Computed values

Task: estimate the r2SCAN+rVV10 shifted to the HSE06 gap result for C$_{24}$H$_{30}$B$_{2}$N$_{2}$O$_{2}$ [P-1, No. 2].
Answer: refractive index at long wavelengths 1.85, electronic permittivity 3.43, refractive index at 589 nm 2.03, birefringence at long wavelengths 0.492, birefringence at 589 nm 0.806 and onset of direct absorption at 1 per μm 2.41 eV

As measured, CoPt3 (Pm-3m) has a saturation magnetisation of 0.377 T.
Task: estimate the r²SCAN result for CoPt$_{3}$ [Cmmm, No. 65].
Answer: magnetisation 0.62 T and spin polarisation at Fermi level -1 %

Q: What does r²SCAN give for Ba$_{3}$Si$_{4}$P$_{6}$ [P2$_{1}$/m, No. 11]?
A: The hole mass (at 2° from c) is 0.51 m_e, the hole mass (along b) is 0.53 m_e and the hole mass (at 2° from the normal to the bc plane) is 0.74 m_e.

Task: estimate the r²SCAN result for Cu$_{4}$TiTe$_{4}$ [I-42m, No. 121].
Answer: energy above hull 0.0 meV/atom, cohesive energy 3.61 eV/atom, density 6.31 g/cm³ and formation energy with spin-orbit coupling -0.343 eV/atom

Q: What does r2SCAN+rVV10 give for Re$_{2}$O$_{5}$(SO$_{4}$)$_{2}$ [Pbcm, No. 57]?
A: The energy above hull is 0.0 meV/atom, the cohesive energy is 4.96 eV/atom, the density is 5.02 g/cm³ and the formation energy with spin-orbit coupling is -1.466 eV/atom.

Task: estimate the r2SCAN+rVV10 shifted to the HSE06 gap result for C$_{19}$H$_{14}$F$_{2}$O$_{5}$ [P-1, No. 2].
Answer: refractive index at long wavelengths 1.76, electronic permittivity 3.10, refractive index at 589 nm 1.82, birefringence at long wavelengths 0.297, birefringence at 589 nm 0.366 and Abbe number 15

Task: estimate the r²SCAN result for Fr$_{2}$Li$_{2}$SiO$_{4}$ [P-1, No. 2].
Answer: electron mass (at 20° from [110]) 0.33 m_e, electron mass (at 18° from c) 0.42 m_e and electron mass (at 16° from [1−10]) 0.48 m_e

Q: What does r2SCAN+rVV10 give for KAg$_{2}$TaSe$_{4}$ [Ama2, No. 40]?
A: The mean Bader charge (K) is 0.88 e, the mean Bader charge (Ag) is 0.23 e, the mean Bader charge (Ta) is 1.75 e and the mean Bader charge (Se) is -0.77 e.

Q: What does r2SCAN+rVV10 give for SrHPO3·H2O [P21/c]?
A: The elastic constant (C11) is 47.4 GPa, the elastic constant (C12) is 23.3 GPa, the elastic constant (C13) is 35.5 GPa, the elastic constant (C22) is 104 GPa, the elastic constant (C23) is 37.0 GPa and the elastic constant (C33) is 92.0 GPa.

Q: What does r²SCAN give for KVO$_{2}$(IO$_{3}$)$_{2}$ [P2$_{1}$/c, No. 14]?
A: The energy above hull is 0.0 meV/atom, the cohesive energy is 3.78 eV/atom, the density is 4.15 g/cm³ and the formation energy with spin-orbit coupling is -1.208 eV/atom.

Task: estimate the r²SCAN result for Sc$_{3}$N$_{2}$ [P-3m1, No. 164].
Answer: unscreened plasma energy of free electrons 3.26 eV, least unscreened plasma energy over polarisations 1.54 eV, lowest plasmon 12.62 eV, plasmonic quality −ε1/ε2 at 633 nm 0.40, sunlight absorbed by an opaque piece 54 % and daylight through a 10 nm film 54 %

Q: What does r²SCAN give for BaTa$_{2}$F$_{11}$ [Ibam, No. 72]?
A: The site moments (Ta) is 0.20 μB.

Task: estimate the r²SCAN result for PdSbTe [P2$_{1}$3, No. 198].
Answer: unscreened plasma energy of free electrons 3.70 eV, lowest plasmon 17.44 eV, sunlight absorbed by an opaque piece 43 %, daylight through a 10 nm film 20 % and mean interband ε2 from 800 to 2500 nm 31

Q: What does r²SCAN give for ordered Ga$_{0.875}$Al$_{0.125}$ [Fm-3m, No. 225]?
A: The states at the Fermi level per eV per atom of its element (Ga 4s) is 0.13, the states at the Fermi level per eV per atom of its element (Ga 4p) is 0.27 and the states at the Fermi level per eV per atom of its element (Al 3p) is 0.22.

Q: What does r²SCAN give for Y$_{3}$NiIr [C2/m, No. 12]?
A: The states at the Fermi level per eV per atom of its element (Y 4d) is 0.90, the states at the Fermi level per eV per atom of its element (Ni 3d) is 0.38 and the states at the Fermi level per eV per atom of its element (Ir 5d) is 0.24.

Q: What does r2SCAN+rVV10 give for Ag$_{2}$ScCl$_{5}$ [Cmcm, No. 63]?
A: The mean electron effective mass is 3.70 m_e.

Q: What does r²SCAN give for Ir$_{3}$Ge$_{2}$P$_{2}$ [P2$_{1}$/c, No. 14]?
A: The absorption of a small sphere in water (400 to 700 nm) is 11 μm²/μm³ and the absorption of a small sphere in water (700 to 1350 nm) is 5.1 μm²/μm³.

Q: What does r²SCAN give for Ir$_{6}$Zn$_{5}$Ge [Cmmm, No. 65]?
A: The elastic constant (C11) is 386 GPa, the elastic constant (C12) is 143 GPa, the elastic constant (C13) is 183 GPa, the elastic constant (C22) is 382 GPa, the elastic constant (C23) is 180 GPa and the elastic constant (C33) is 344 GPa.

Task: estimate the r2SCAN+rVV10 result for Rb2Cr2GeSe6 [C2/m].
Answer: mean Bader basin volume (Rb) 28.2 Å³, mean Bader basin volume (Cr) 10.7 Å³, mean Bader basin volume (Ge) 13.1 Å³ and mean Bader basin volume (Se) 31.3 Å³

Task: estimate the r²SCAN result for CoSn [P6$_{3}$/mmc, No. 194].
Answer: plasma frequency 3.75 eV, rms Fermi velocity 4.35 ×10⁵ m/s, resistivity times mean free path 17.0 ×10⁻¹⁶ Ω m², lowest plasma frequency 2.41 eV, highest plasma frequency 4.27 eV and resistivity times mean free path along best axis 13.8 ×10⁻¹⁶ Ω m²

Q: What does r²SCAN give for Y$_{4}$Fe$_{4}$In [C2/m, No. 12]?
A: The electrons per atom (filled shells, In 5p) is 2.7 and the band centre from the Fermi level (filled shells, In 5p) is -2.32 eV.

Q: What does r²SCAN give for Y$_{2}$MgSe$_{4}$ [I-42d, No. 122]?
A: The nearest neighbours (Mg–Se) is 2.61 Å and the nearest neighbours (Y–Se) is 2.83 Å.

Q: What does HSE give for Na$_{3}$Ag$_{2}$Cl$_{6}$ [R-3m, No. 166]?
A: The theoretical band gap is 0.00 eV.

Q: What does r²SCAN give for Y$_{2}$Au$_{3}$Al$_{6}$ [P-62m, No. 189]?
A: The states at the Fermi level is 0.48 per eV per atom.

Q: What does r2SCAN+U give for RbHgPuCl$_{6}$ [P-31c, No. 163]?
A: The energy above hull is 47 meV/atom and the density is 3.99 g/cm³.

Q: What does r2SCAN+rVV10 give for Sn$_{2}$Te$_{5}$ [C2/m, No. 12]?
A: The electron mass (at 15° from the normal to the bc plane) is 0.082 m_e, the electron mass (along b) is 0.26 m_e and the electron mass (at 15° from c) is 0.45 m_e.

Task: estimate the r²SCAN result for La$_{3}$Au$_{9}$In$_{2}$ [Immm, No. 71].
Answer: unscreened plasma energy of free electrons 3.62 eV, least unscreened plasma energy over polarisations 3.36 eV, lowest plasmon 11.35 eV, plasmonic quality −ε1/ε2 at 633 nm 0.61, sunlight absorbed by an opaque piece 36 % and daylight through a 10 nm film 32 %

Task: estimate the r²SCAN result for NaAlSi [P4/nmm].
Answer: resistivity times mean free path along worst axis 985 ×10⁻¹⁶ Ω m²

Task: estimate the r²SCAN result for Cd$_{2}$(SO$_{4}$)(OH)$_{2}$ [C2/c, No. 15].
Answer: volume 11.8 Å³/atom

Q: What does r2SCAN+rVV10 shifted to the HSE06 gap give for Cs$_{3}$Sc$_{3}$NpS$_{8}$ [R-3m, No. 166]?
A: The refractive index at 589 nm (across c) is 2.28 and the refractive index at 589 nm (along c) is 2.13.

Task: estimate the r2SCAN+U+rVV10 result for Na6FeBr6Cl2 [Fm-3m].
Answer: volume 25.4 Å³/atom

Q: What does r²SCAN give for Ti$_{6}$Fe$_{5}$Pt [Cmmm, No. 65]?
A: The electrons per atom (filled shells, Ti 3d) is 2.9, the band centre from the Fermi level (filled shells, Ti 3d) is -2.09 eV, the electrons per atom (filled shells, Fe 3d) is 6.9, the band centre from the Fermi level (filled shells, Fe 3d) is -2.02 eV, the electrons per atom (filled shells, Pt 5d) is 8.8 and the band centre from the Fermi level (filled shells, Pt 5d) is -4.72 eV.